{"formula": "graphite (C)", "sg": "P63/mmc", "case": "sheet, 1 layer", "xc": "rev-vdW-DF2", "cleaving energy [J m⁻²]": 0.36}